DFT results

V_Si near the 4H-SiC/SiO₂ interface, SiO₂ on both polar faces, 6.4 Å into the 4H-SiC from interface 2, the C face, (000-1), of 4H-SiC against SiO2, at a site bonded to 4 C | r²SCAN (remark: one site in one model; one charge is only metastable; the same calculation in HSE06 missed its lab check) | E(-3/-4) − E_V in terms of the 4H-SiC valence band edge 2.82 eV